First-principles data

At the hybrid DFT (HSE06) level, Nb3MoRu2 in Cmmm, No. 65 (remark: without LO-TO splitting) shows a highest zone-center phonon frequency of 260 cm⁻¹.

At the PET-OMat-S (machine-learned potential) level, CaPtP in P-6m2, No. 187 shows a formation energy of -1.12 eV per atom.

At the DFT (r2SCAN) level, Fe2CoGe in P4/mmm, No. 123 shows a formation energy of -0.06 eV per atom.

According to HISS, ZnNiSb2 in P-3m1, No. 164 (at the lattice parameters of AuNiSb2) has a calculated band gap of 0.00 eV.